DFT results

According to GGA-PBEsol, CaLa2CBi (P4/mmm) has a formation enthalpy of -0.51 eV/atom.